Simulation summary

compound; symmetry; theory; remark; result
triclinic C16H14N2O4Zn; P-1; r2SCAN+rVV10; -; "C24 -1.7 GPa; C25 7.7 GPa; C26 3.7 GPa; C34 -1.4 GPa; C35 3.7 GPa; C36 -1.5 GPa"
tetragonal Pd2TiSb; P4/mmm; r2SCAN; -; "imaginary dielectric function ε_2 (interband only) at 0.5 eV 52; imaginary dielectric function ε_2 (interband only) at 0.75 eV 54; imaginary dielectric function ε_2 (interband only) at 1 eV 31; imaginary dielectric function ε_2 (interband only) at 1.25 eV 24; imaginary dielectric function ε_2 (interband only) at 1.5 eV 21; imaginary dielectric function ε_2 (interband only) at 2 eV 16"
cubic ZnAl3; Pm-3m; r2SCAN; -; "volume-normalized absorption cross section of a small nanosphere in water (400–700 nm) 3.6 μm²/μm³; volume-normalized absorption cross section of a small nanosphere in water (700–1350 nm) 1.1 μm²/μm³"
Cs3BiV2O8; P-3m1; r2SCAN; -; "electron effective mass in the ab plane 4.8 m0; c-axis electron effective mass 33 m0"
orthorhombic Sr2MgSnS5; Cmc2_1; r2SCAN; -; effective mass of electrons 0.32 m0
tetragonal Y2Ir4ZnGe3; P-4m2; r2SCAN; metallic, and in good metals electrons carry most of the heat; "bulk/shear modulus ratio 4.21; v_l 4.41 km s⁻¹; shear sound velocity 1.87 km s⁻¹; Debye velocity 2.11 km s⁻¹; Debye temperature θ_D 242 K; theoretical minimum κ_L 0.67 W m⁻¹ K⁻¹"
tetragonal SrTiRh; P4/nmm; r2SCAN; -; "magnitude of C_Q(Ti) 16.6 MHz; maximum titanium nuclear quadrupole resonance (NQR) frequency 3.56 MHz; V_zz at the Rh nucleus -5.39 ×10²¹ V/m²; Rh quadrupolar asymmetry parameter η_Q 0.00"
monoclinic sodium germanide; P2_1/c; r2SCAN shifted to the HSE06 gap; -; "n(0) 3.25; electronic contribution to the dielectric constant 10.6; optical constant n at 589 nm 4.37; static electronic birefringence 0.054; birefringence value (Δn) at λ = 589 nm 0.464; direct absorption onset at α = 1 μm⁻¹ 1.51 eV"
CsLi2OsBr8; P-1; r2SCAN+rVV10; -; "average partial charge on cesium by Bader partitioning 0.86 e; average partial charge on lithium by Bader partitioning 0.89 e; average partial charge on osmium by Bader partitioning 1.26 e; average partial charge on bromine by Bader partitioning -0.49 e"
monoclinic NaEuBO3; C2/m; r2SCAN; -; "nearest-neighbour bond length d(B–O) 1.38 Å; nearest-neighbour bond length d(Na–O) 2.25 Å; nearest-neighbour bond length d(Eu–O) 2.54 Å"
YAg2BiSe4; P2/m; r2SCAN; -; C46 -4.1 GPa
monoclinic Eu(HF)(BF4)2F; P2_1/m; r2SCAN; -; effective mass of electrons 34.00 m0